diamond cubic Si in Fd-3m, interstitial Fe next to interstitial H, charge +1, spin 1, about Cs symmetry, nucleus: Si with 4 Si at 2.35 to 2.38 Å and 1 Fe at 2.83 Å, 2.83 Å from the atom with the most spin, mean of 2 alike by HSE06 (remark: the isotropic part lacks core polarization) -> ²⁹Si A-tensor principal component of least magnitude -7.28 MHz, ²⁹Si principal hyperfine coupling constant (intermediate in magnitude) -8.39 MHz, silicon-29 hyperfine interaction along the principal axis of strongest coupling -10.0 MHz